Relaxed structures from a DFT study of these cases:
- solid Os(C5H4Br)(C5H5) (C5H4Br has SMILES Brc1ccc[cH-]1); molecular crystal, hypothetical packing copied from the Ru analogue
- gaseous Os(C5H4Br)(C5H5) (C5H4Br has SMILES Brc1ccc[cH-]1); hypothetical packing copied from the Ru analogue

They can include metastable forms, forms that only their symmetry keeps from distorting, and reference structures, such as a clean host or a free molecule. Many lattices were held, and may come from another functional.

The crystal (Os(C5H4Br)(C5H5)), relaxed in rev-vdW-DF2 with the lattice free:
{"group": "P2_1/m", "cell": {"a": 7.097, "b": 8.945, "c": 7.289, "beta": 109.32}, "sites": [["Br", "2e", 0.1306, 0.75, 0.4573], ["C", "2e", 0.0315, 0.25, 0.1395], ["C", "2e", 0.1458, 0.25, 0.6958], ["C", "4f", 0.1541, 0.1198, 0.2054], ["C", "4f", 0.2681, 0.1186, 0.7543], ["C", "4f", 0.353, 0.1696, 0.3122], ["C", "4f", 0.4689, 0.1695, 0.8522], ["H", "2e", 0.127, 0.75, 0.9444], ["H", "4f", 0.104, 0.0041, 0.1813], ["H", "4f", 0.2176, 0.0035, 0.7241], ["H", "4f", 0.4028, 0.5963, 0.0863], ["H", "4f", 0.48, 0.0976, 0.383], ["Os", "2e", 0.2695, 0.25, 0.0091]]}

A free molecule (1 Br, 10 C, 9 H and 1 Os atoms), relaxed in rev-vdW-DF2:
21
pbc="F F F"
H 0.088 2.529 -1.426
H 2.019 0.715 -2.018
H -2.296 1.23 -1.368
H 0.832 -1.713 -2.3
H -1.836 -1.394 -1.898
H 1.301 -2.34 1.322
H -1.364 -2.022 1.724
H 2.49 0.109 1.565
H -1.832 0.625 2.216
Br 0.676 2.675 2.364
C -0.066 1.468 -1.605
C 0.958 0.505 -1.909
C -1.327 0.778 -1.564
C 0.329 -0.781 -2.057
C -1.084 -0.612 -1.844
C 0.796 -1.399 1.526
C -0.618 -1.23 1.739
C 1.428 -0.111 1.64
C -0.875 0.164 1.987
C 0.39 0.846 1.918
Os -0.007 -0.042 -0.011

A free molecule (1 Br, 10 C, 9 H and 1 Os atoms), relaxed in rev-vdW-DF2:
21
pbc="F F F"
H 1.64 0.637 2.39
H 1.911 -1.862 1.364
H 1.626 2.397 0.319
H 2.073 -1.649 -1.337
H 1.894 0.985 -1.984
H -1.937 -1.054 2.02
H -1.669 -2.465 -0.282
H -2.051 1.599 1.375
H -1.616 -0.691 -2.358
Br -1.989 2.472 -1.747
C 1.723 0.384 1.336
C 1.87 -0.938 0.793
C 1.718 1.317 0.24
C 1.952 -0.826 -0.638
C 1.86 0.569 -0.98
C -1.871 -0.634 1.019
C -1.729 -1.382 -0.202
C -1.92 0.766 0.689
C -1.689 -0.454 -1.301
C -1.8 0.867 -0.741
Os 0.004 -0.039 0.024
